Simulation summary

We ran r2SCAN+D3(BJ)-ATM on a substitutional Sn impurity at the P site (next to 4 Al) in In$_2$Al$_3$P$_3$As$_2$ (space group Cm) (6.67% Sn) and found that its calculated max. energy gap near E$_F$ is 1.251 eV and its calculated gap between the highest occupied and lowest unoccupied levels is 0.000 eV.